Calculated properties

According to PBE, a (001)-oriented Ni1 Pd1 Si2 surface [P21/m] (11.8 Å thick film) has a specific surface energy of 1.64 J m⁻².